{"formula": "amorphous InGaZnO₄ quenched at 270 K/ps", "case": "O atom (bonded to 1 In, 1 Ga and 1 Zn at 1.86 to 2.08 Å), quenched, defect-free, sample ID 7", "xc": "r²SCAN with semicore states", "remark": "such values missed their lab check; a learned potential made the glass", "nuclear quadrupole coupling constant C_Q of ¹⁷O [MHz]": 5.16}